{"formula": "NbTiZr₂N₄", "sg": "P4mm, tetragonal", "case": "neutral titanium monovacancy (VTi), 32-atom cell, from the pure elements", "xc": "PET-OMat-S (machine-learned potential)", "E_form [eV]": 2.2}
{"formula": "La3AlO", "sg": "Pm-3m", "case": "neutral H interstitial, 40-atom cell, from the pure elements", "xc": "r2SCAN+SOC", "E_form [eV]": -0.2}